First-principles data

1. CaMgS$_2$ (Pmma, no. 51): PBEsol-1/2 difference between the minimum direct gap and the fundamental gap in PBEsol-1/2 0.04 eV